Q: What does r2SCAN+rVV10 give for a wurtzite-structured Al$_{0.75}$Y$_{0.25}$N(0001) thin film with hafnium (0001) top and bottom electrodes shorted together (8 cation planes thick, ordered alloy with zigzag chains of the rarer cation, hcp Hf strained to fit the film, single domain, at the interface that the polarization points away from) (remark: not checked against measurements; the electrode is strained by up to 5.0%; an interface reacted)?
A: The area-normalised count of contacts from film yttrium to electrode hafnium is 10.7 per nm², the shortest Y(film)–Hf(electrode) distance is 3.12 angstrom and the avg. contact length, film Y to electrode Hf is 3.45 angstrom.